First-principles data

Calculations on the initial uptake of MoF6 after the inhibitor aniline (100 Pa; a full layer wherever it stays) on bare W(110) surface versus an amorphous Si3N4 surface with 4.3 NH2 per nm² and 4.3 NH per nm² (precursor at 10 Pa) with transition-state theory on rev-vdW-DF2//r2SCAN+rVV10 (no better than guessing on published processes) (remark: this method missed its lab check on sticking probabilities; first steps on ideal surfaces, not a film's selectivity; one patch of a glass that a learned potential made; the slab has a lower form; this approach missed its lab check on selectivity; uptake on W(110) may be too high) yield a base-10 logarithm of the uptake rate on W(110) relative to Si3N4 at 250 °C of 2.2, a base-10 logarithm of the uptake rate on W(110) relative to Si3N4 at 400 °C of 2.9 and a base-10 logarithm of the uptake rate on W(110) relative to Si3N4 at 550 °C of 3.3.